Calculated properties

amorphous HfO2 with 6.7 OH/nm², tris(methylcyclopentadienyl)yttrium adsorbed, supercell area 1.19 nm², p_gas = 10 Pa
functional: transition-state theory on ωB97M-V//r²SCAN+rVV10
remark: not checked against measurements; crowded by its periodic images; one patch of a glass that a learned potential made
log10 of the equilibrium fractional coverage by the intact molecule at 250 °C, ignoring reactions: -0.5

clean (100) surface of TiN, reaction TiI4 → TiI3* + I* at a full inhibitor layer of aniline (bound by aniline → C6H6N* + ½ H2; 4.5 per nm²), less one molecule per cell,, supercell area 1.78 nm², p_gas = 10 Pa
functional: transition-state theory on r²SCAN+rVV10
remark: not checked against measurements; from a constrained structure, not a true saddle; the product can fall back, so it assumes a further step that takes 1 s; the top may be a constrained point on the way into the layer; with estimated vibrations
lg(r_net / s⁻¹) per site, competing pathways excluded, T = 250 °C: -3.3
lg(r_net / s⁻¹) per site, competing pathways excluded, T = 400 °C: -5.6
lg(r_net / s⁻¹) per site, competing pathways excluded, T = 550 °C: -7.0

bare W(110), reaction Mo(NtBu)2(NMe2)2 → Mo(NtBu)(NMe2)2* + NtBu* (Mo(NtBu)2(NMe2)2 = bis(tert-butylimido)bis(dimethylamido)molybdenum) at a full inhibitor layer of aniline (bound by aniline → C6H6N* + ½ H2; 2.7 per nm²), less one molecule per cell,, 1.48 nm² cell, gas at 10 Pa
functional: transition-state theory on optB88-vdW//r²SCAN+rVV10
remark: not checked against measurements; from a constrained structure, not a true saddle; with estimated vibrations
lg(r_net / s⁻¹) per site, competing pathways excluded, T = 150 °C: -19.8
lg(r_net / s⁻¹) per site, competing pathways excluded, T = 250 °C: -17.3
lg(r_net / s⁻¹) per site, competing pathways excluded, T = 350 °C: -15.5

amorphous SiO2 with 4.1 OH per nm², reaction Ru(PhEt)(Et-chd) → Ru(PhEt)* + Et-chd (Ru(PhEt)(Et-chd) = (1-ethyl-1,4-cyclohexadiene)(ethylbenzene)ruthenium) at a full inhibitor layer of (dimethylamino)trimethylsilane (bound by SiMe3(NMe2) + H* → SiC3H9* + C2H7N; 2.8 per nm²), 1.45 nm² cell, gas at 10 Pa
functional: transition-state theory on rev-vdW-DF2//r²SCAN+rVV10
remark: not checked against measurements; a higher saddle may lie on the way; crowded by its periodic images; from a constrained structure, not a true saddle; one patch of a glass that a learned potential made; other bonds change too; the constraint may raise the top; the slab has a lower form; the true top may be higher; with estimated vibrations
lg(r_net / s⁻¹) per site, competing pathways excluded, T = 150 °C: -45.6
lg(r_net / s⁻¹) per site, competing pathways excluded, T = 250 °C: -37.3
lg(r_net / s⁻¹) per site, competing pathways excluded, T = 350 °C: -31.6